Calculated properties

PBEsol predicts that Co4Ir2TaTi in Pmm2 has a min. optical phonon freq. at Γ (imag. as negative) of 123.4 cm-1.

HSE06+D3(BJ) predicts that CI2OS in P2_1/c has a min. optical phonon freq. at Γ (imag. as negative) of 23.11 cm-1.

HSE06 predicts that La6Se8Y in Fm-3m has a min. optical phonon freq. at Γ (imag. as negative) of 66.69 cm-1.

SevenNet-l3i5+D3(BJ) (machine-learned potential) gives carbon dioxide in P4_2/mnm (at 4 GPa) a min. optical phonon freq. at Γ (imag. as negative) of 99.87 cm-1.

PET-OMat-S (machine-learned potential) predicts that Ni7Si in P-6m2 has a min. optical phonon freq. at Γ (imag. as negative) of 82.76 cm-1.

SevenNet-l3i5 (machine-learned potential) gives CuIrTi6 in Pm-3 a min. optical phonon freq. at Γ (imag. as negative) of 108.0 cm-1.

MACE-MPA-0 (machine-learned potential) predicts that Hf4CrC2N3 in I4mm (remark: not the ground state) has a min. optical phonon freq. at Γ (imag. as negative) of -63.67 cm-1.

PET-MAD-S 1.6 (machine-learned potential) predicts that Br2Cs2F4Hf in C2/m (remark: doubtful: it relaxed to a cell whose proportions differ from the given one's by over 8%) has a min. optical phonon freq. at Γ (imag. as negative) of 24.77 cm-1.

WC gives Ga2S2Te in Immm a min. optical phonon freq. at Γ (imag. as negative) of -110.8 cm-1.

PET-OMAD-S+D3(BJ) (machine-learned potential) predicts that C2N4O4S3 in C2/c has a min. optical phonon freq. at Γ (imag. as negative) of 37.67 cm-1.

PBEsol predicts that Ga4Ir2Mn in R-3m has a min. optical phonon freq. at Γ (imag. as negative) of 61.79 cm-1.

MACE-MPA-0 (machine-learned potential) gives Co4Ge4Pt in I4/mmm a min. optical phonon freq. at Γ (imag. as negative) of -79.94 cm-1.

SevenNet-l3i5 (machine-learned potential) gives Ir3Ni2Pt in P3m1 a min. optical phonon freq. at Γ (imag. as negative) of 42.76 cm-1.

PET-OMat-S (machine-learned potential) gives AlInN5Y3 in R3m a min. optical phonon freq. at Γ (imag. as negative) of 69.63 cm-1.

MACE-MPA-0 (machine-learned potential) predicts that Au2NbZn in Fm-3m has a min. optical phonon freq. at Γ (imag. as negative) of 71.03 cm-1.

PET-OMAD-S+D3(BJ) (machine-learned potential) predicts that AlInSe3 in R3m has a min. optical phonon freq. at Γ (imag. as negative) of 25.63 cm-1.

MACE-MPA-0+D3(BJ) (machine-learned potential) predicts that C6H16Cu2N2O12 in P-1 has a min. optical phonon freq. at Γ (imag. as negative) of 59.90 cm-1.

r²SCAN+rVV10 gives CoMn4Ni4Pt in P4/m (remark: not the ground state; doubtful: it relaxed to a cell whose proportions differ from the given one's by over 8%) a min. optical phonon freq. at Γ (imag. as negative) of 131.7 cm-1.

PET-OMAD-S (machine-learned potential) predicts that elpasolite Cs2I6LaLi has a min. optical phonon freq. at Γ (imag. as negative) of -74.97 cm-1.

PBEsol gives CsHg2Te4Tl in I222 a min. optical phonon freq. at Γ (imag. as negative) of 14.16 cm-1.

PET-OMat-S (machine-learned potential) gives S5TeZn6 in R3 a min. optical phonon freq. at Γ (imag. as negative) of 59.90 cm-1.

MACE-MPA-0 (machine-learned potential) predicts that MnPPd in P4/nmm has a min. optical phonon freq. at Γ (imag. as negative) of 54.57 cm-1.

r²SCAN+D3(BJ) gives C10H6Tl2F4N4 in C2/m (at 3 GPa) a min. optical phonon freq. at Γ (imag. as negative) of 15.80 cm-1.

HSE06 predicts that Al4PtRu2 in R-3m has a min. optical phonon freq. at Γ (imag. as negative) of 118.9 cm-1.

r2SCAN predicts that cubic FeGaMn2 (remark: doubtful) has a min. optical phonon freq. at Γ (imag. as negative) of 187.5 cm-1.

MACE-MPA-0 (machine-learned potential) gives Co2CuPtTi2Si6 in Pm a min. optical phonon freq. at Γ (imag. as negative) of 56.21 cm-1.

PET-OMAD-S (machine-learned potential) predicts that Cu3In2 in Cmce has a min. optical phonon freq. at Γ (imag. as negative) of -48.31 cm-1.

vdW-DF2 predicts that BaCoH6Na in F-43m has a min. optical phonon freq. at Γ (imag. as negative) of 104.3 cm-1.

PBEsol gives Co7Fe2Mn5 in P4/mmm a min. optical phonon freq. at Γ (imag. as negative) of 68.37 cm-1.

PET-MAD-S 1.6 (machine-learned potential) predicts that AsMoP in P2/c has a min. optical phonon freq. at Γ (imag. as negative) of 116.2 cm-1.

AM05 predicts that AgAuZnSiTe4 in I-4 has a min. optical phonon freq. at Γ (imag. as negative) of 28.53 cm-1.

PET-OMat-S (machine-learned potential) predicts that C3N3Ta2W4 in P3m1 has a min. optical phonon freq. at Γ (imag. as negative) of 59.50 cm-1.